1. trigonal Hf1 Pt4 Se10 (P-3m1), H<sub>i</sub><sup>0</sup> defect, 45-site supercell: r2SCAN+D3(BJ) density of states N(E) averaged over approximately E<sub>F</sub> ± 0.4 eV 0.168 states/eV per atom
2. triclinic Ag1 Ga1 S5 Zn3 (P1), In<sub>Zn</sub> defect (site 4 of 6), site fraction 1/12: PBEsol (remark: doubtful: the moment doesn't fit the electron count, so bands are partly filled on this k-mesh) net spin magnetisation per cell 0.889 μ_B, maximum spin magnetic moment on a single atom 0.191 μ_B
3. ReCr2O6 (P42/mnm), (001) surface, 9.0 Å film: HISS maximum spin magnetic moment on a single atom 2.590 μ_B
4. orthorhombic sodium nickel oxide (NaNiO<sub>2</sub>) (Pmmn), (010) facet, 11.3 Å thick: HSE06 density of states N(E) averaged over approximately E<sub>F</sub> ± 0.2 eV 0.207 states/eV per atom
5. monoclinic K2 Te5 (C2/m), Sb<sub>Te</sub> defect (4-fold site), site fraction 1/20: MS0 (remark: doubtful: it includes the strain energy of another functional's geometry) substitution energy E<sub>sub</sub> 0.9 eV
6. rhombohedral Al1 Y4 Zn3 (10-10) surface (R-3m), 7.2 Å thick: HSE06 workfunction 3.3 eV
7. rhombohedral gallium(II) sulfide (GaS) (R-3m), Ge<sub>S</sub> defect, site fraction 1/14: r2SCAN+rVV10 substitution energy E<sub>sub</sub> 3.2 eV
8. tetragonal B2 Fe1 Nb2 (P4/mbm), v<sub>B</sub><sup>0</sup> defect, 30 atoms per supercell, pure elements as reference: MACE-MPA-0 (machine-learned potential) formation energy 2.4 eV